Calculated properties

When a Ta–H defect pair (Ta_Hf–H_i) in m-HfO2 (charge state +1, total spin 1/2, approximate point group C1) is calculated with PBEsol on HSE06 geometries (remark: this charge is never the stable one), the total spin-up minus spin-down population of the H atoms is 0.02 electrons, the total spin-up minus spin-down population of the Hf atoms is 0.12 electrons, the total spin-up minus spin-down population of the O atoms is 0.28 electrons and the total spin-up minus spin-down population of the Ta atoms is 0.57 electrons. We ran transition-state theory on RPBE//r²SCAN+rVV10 on the reaction O-VCl3* + H2O → O-VCl2(OH)* + HCl (co-reactant's ligand exchange; following O-H* + VCl4 → O-VCl3* + HCl; the grafted V is bonded to one O and one OH of the surface) on α-cristobalite SiO2(101) with single silanols (one OH per surface Si) at 4.9 per nm² (slab model with a 1.63 nm² lateral cell) (remark: r2SCAN+rVV10 missed its lab check on barriers) and found that its log₁₀ of the rate of crossing the barrier from the gas, per free site, in s⁻¹, at p = 1 Torr and T = 200 °C is 2.3, its log₁₀ of the rate of crossing the barrier from the gas, per free site, in s⁻¹, at p = 1 Torr and T = 300 °C is 2.2, its log₁₀ of the rate of crossing the barrier from the gas, per free site, in s⁻¹, at p = 1 Torr and T = 400 °C is 2.1, its lg(k/s⁻¹), adsorbed state → TS, at 100 °C is 5.6, its lg(k/s⁻¹), adsorbed state → TS, at 200 °C is 7.0 and its lg(k/s⁻¹), adsorbed state → TS, at 300 °C is 7.9.